beta-Ge3N4 in P63/m, -2.25% uniaxial strain along [1-100], other dimensions held
functional: GGA-PBEsol
remark: doubtful
energy relative to the unstrained cell: 6.039 meV/atom

tetragonal Pb3SnS4 in P4/mmm, biaxial ε∥ = +2.4%, (110) plane
functional: PET-OMat-S (machine-learned potential)
energy relative to the unstrained cell: 11.51 meV/atom
mean in-plane stress, positive in tension: 2.720 GPa

Cu2O in Pn-3m, +3% uniaxial strain along [111], other dimensions held
functional: rigid-ion Morse (force field)
energy relative to the unstrained cell: 4.828 meV/atom
uniaxial stress, positive in tension: 3.911 GPa

monoclinic Ag2Cu3AuSn2 in Pm, biaxial ε∥ = +0.5%, (001) plane
functional: CHGNet 0.3.0 (machine-learned potential)
remark: doubtful: it relaxed to a cell whose proportions differ from the given one's by over 8%
energy relative to the unstrained cell: 0.200 meV/atom
mean in-plane stress, positive in tension: 0.387 GPa

tetragonal Ag4VO4 in I-4, biaxial ε∥ = -0.5%, (100) plane
functional: GGA-PBEsol
energy relative to the unstrained cell: 0.286 meV/atom
mean in-plane stress, positive in tension: -0.472 GPa

trigonal AlB3N2P2 in P3m1, biaxial ε∥ = +2.4%, (0001) plane
functional: PBE+D3(BJ)
remark: doubtful
energy relative to the unstrained cell: 20.45 meV/atom

tetragonal Ba2TiSnO6 in P4mm, biaxially strained by +1% in the (001) plane, cell otherwise fixed
functional: PET-MAD-S 1.6 (machine-learned potential)
energy relative to the unstrained cell: 3.151 meV/atom
mean in-plane stress, positive in tension: 3.623 GPa

monoclinic MgMnTe2 in Cm, +2.25% [001] uniaxial strain
functional: SevenNet-l3i5 (machine-learned potential)
energy relative to the unstrained cell: 2.687 meV/atom
uniaxial stress, positive in tension: 1.131 GPa

rhombohedral CSi3 in R3m, biaxially strained by +2.4% in the (0001) plane, cell otherwise fixed
functional: MEAM (force field)
energy relative to the unstrained cell: 14.66 meV/atom
mean in-plane stress, positive in tension: 6.117 GPa

trigonal WMoS3Se in P3m1, -4.5% [0001] uniaxial strain
functional: GFN1-xTB (tight binding)
remark: doubtful: it relaxed to a cell whose proportions differ from the given one's by over 8%
energy relative to the unstrained cell: 12.78 meV/atom
uniaxial stress, positive in tension: -5.771 GPa

monoclinic ZrPtS4 in P2/m, +3% [010] uniaxial strain
functional: r2SCAN+SOC
remark: doubtful: it includes the strain energy of another functional's geometry
energy relative to the unstrained cell: 6.063 meV/atom

orthorhombic In2AlN3 in Imm2, -3.6% [001] uniaxial strain
functional: SevenNet-l3i5+D3(BJ) (machine-learned potential)
energy relative to the unstrained cell: 4.953 meV/atom
uniaxial stress, positive in tension: -3.078 GPa

siderite (ferrous carbonate), strained +4.5% in shear between [1-100] and [0001]
functional: MACE-MPA-0 (machine-learned potential)
energy relative to the unstrained cell: 1.548 meV/atom
shear stress: 1.098 GPa

monoclinic Na6SiWO8 in P2, biaxial ε∥ = -0.5%, (100) plane
functional: GGA-PBEsol
energy relative to the unstrained cell: 0.259 meV/atom
mean in-plane stress, positive in tension: -0.700 GPa

cubic ZnN2O6 in Pa-3, biaxial ε∥ = -1.5%, (110) plane
functional: SevenNet-0 (machine-learned potential)
energy relative to the unstrained cell: 1.075 meV/atom
mean in-plane stress, positive in tension: -0.925 GPa

monoclinic GeSi2O6 in C2, +1.6% [001] uniaxial strain, lateral dimensions fixed
functional: DFT-LDA
energy relative to the unstrained cell: 1.172 meV/atom
uniaxial stress, positive in tension: 1.847 GPa

tetragonal Sr2TiSnO6 in I4/m, +3% [110] uniaxial strain, lateral dimensions fixed
functional: rigid-ion Morse (force field)
remark: doubtful
energy relative to the unstrained cell: 8.496 meV/atom
uniaxial stress, positive in tension: 6.737 GPa

Bi2Sb4Te9, sheet, -2% biaxial strain in its plane
functional: PET-MAD-S 1.6+D3(BJ) (machine-learned potential)
energy relative to the unstrained cell: 5.364 meV/atom
mean in-plane stress, positive in tension: -1.433 N/m

trigonal ordered Si0.5Ge0.5 in P3m1, biaxially strained by +1.6% in the (0001) plane, cell otherwise fixed
functional: Tersoff (force field)
energy relative to the unstrained cell: 7.177 meV/atom
mean in-plane stress, positive in tension: 3.263 GPa

LiBiTi2O6 in R3, -2% biaxial strain in the (0001) plane
functional: GGA-PBEsol
energy relative to the unstrained cell: 7.864 meV/atom
mean in-plane stress, positive in tension: -5.689 GPa

trigonal ordered Mg0.25Zn0.75O in P3m1, biaxially strained by +2.4% in the (0001) plane, cell otherwise fixed
functional: rigid-ion Morse (force field)
energy relative to the unstrained cell: 13.13 meV/atom
mean in-plane stress, positive in tension: 7.048 GPa

monoclinic AgInCuSn in Pm, -3% [001] uniaxial strain, lateral dimensions fixed
functional: PET-OMAD-S (machine-learned potential)
energy relative to the unstrained cell: 4.498 meV/atom
uniaxial stress, positive in tension: -2.609 GPa

SnSi2CGe2 in Imm2, +1.5% shear strain between [001] and [100]
functional: SevenNet-l3i5 (machine-learned potential)
remark: doubtful: it relaxed to a cell whose proportions differ from the given one's by over 8%
energy relative to the unstrained cell: 0.498 meV/atom
shear stress: 0.536 GPa

tetragonal tantalum dioxide fluoride in P42/mmc, biaxially strained by +3% in the (001) plane, cell otherwise fixed
functional: GGA-PBE
energy relative to the unstrained cell: 36.02 meV/atom
mean in-plane stress, positive in tension: 11.94 GPa